[r²SCAN on r²SCAN+rVV10 geometries] adsorbate-free Cu(111), surface Cu atom (bonded to 9 Cu, and to B of the adsorbate; level with the adsorbate-free surface's top heavy atom; one of 2 alike) beside intact adsorbed BCl2, at a coverage of 1.14/nm²: ground-state Bader charge of Cu = -0.03 e, atoms-in-molecules (AIM) charge on Cu with the core vacancy present and its charge counted = 0.46 e